[DFT-PBEsol] Hf3ZrCN3 [Pmm2], neutral Zr vacancy, 32-atom cell: mean outward NN displacement Δr around the defect = 0.048 Å, maximum change in position of a host atom = 0.069 Å
[DFT-PBE] ordered W0.5Mo0.5N [Pmm2], neutral V_N defect (next to 4 Mo and 2 W), supercell of 32 atoms: mean outward NN displacement Δr around the defect = -0.004 Å, maximum change in position of a host atom = 0.080 Å
[DFT-PBEsol] Mg7La [P4/mmm], neutral Mg vacancy (site 3 of 4), under +2% of biaxial strain in the (001) plane, 64-atom cell: mean outward NN displacement Δr around the defect = -0.261 Å, maximum change in position of a host atom = 0.261 Å
[DFT-PBEsol] MoIr intermetallic [P-6m2], neutral Ir_Mo defect, supercell of 36 atoms: mean outward NN displacement Δr around the defect = -0.007 Å, maximum change in position of a host atom = 0.024 Å
[DFT-PBE] ordered Mg0.25Cd0.75S0.75Se0.25 [R3m], neutral Se_S defect (next to 1 Cd and 3 Mg), supercell of 32 atoms: mean outward NN displacement Δr around the defect = 0.083 Å, maximum change in position of a host atom = 0.095 Å
[DFT-PBE] hafnium tantalum nitride (HfTaN2) [P-6m2], neutral V_Ta defect, supercell of 36 atoms: mean outward NN displacement Δr around the defect = 0.110 Å, maximum change in position of a host atom = 0.130 Å
[DFT-r2SCAN] Al2Ga4P3As3 [P1], neutral P_Ga defect (site 2 of 4), supercell of 36 atoms: mean outward NN displacement Δr around the defect = 0.059 Å, maximum change in position of a host atom = 0.102 Å
[DFT-r2SCAN] Si2GeSn [P-4m2], neutral Ge vacancy, 32-atom cell: mean outward NN displacement Δr around the defect = -0.335 Å, maximum change in position of a host atom = 0.392 Å
[DFT-PBEsol] Nb [I4/mmm], neutral V_Nb defect, biaxially strained by +1.5% in the (001) plane, cell of 32 atoms: mean outward NN displacement Δr around the defect = -0.037 Å, maximum change in position of a host atom = 0.133 Å
[DFT-r2SCAN] silver subfluoride (Ag2F) [P-3m1], neutral F vacancy, 27-atom cell: mean outward NN displacement Δr around the defect = -0.036 Å, maximum change in position of a host atom = 0.045 Å
[DFT-PBEsol] ordered Sc0.5Ga0.25Al0.25N [P3m1], neutral V_N defect (next to 1 Al and 3 Sc), supercell of 32 atoms: mean outward NN displacement Δr around the defect = -0.043 Å, maximum change in position of a host atom = 0.058 Å
[DFT-PBE] hafnium titanium tantalum silicide (HfTi2TaSi8) [Pm], neutral V_Si defect (site 4 of 8), supercell of 24 atoms: mean outward NN displacement Δr around the defect = -0.027 Å, maximum change in position of a host atom = 0.145 Å